{"compound": "trigonal Mg₆IrPt₂", "space_group": "P-3m1, trigonal", "method": "DFT-r2SCAN", "bulk modulus [GPa]": 86}
{"compound": "monoclinic Tl₃AcSb₂Te₆", "space_group": "C2/m, monoclinic", "method": "r2SCAN+rVV10", "mean Bader basin volume (Tl) [Å³]": 32.3, "mean Bader basin volume (Ac) [Å³]": 27.6, "mean Bader basin volume (Sb) [Å³]": 26.0, "mean Bader basin volume (Te) [Å³]": 41.6}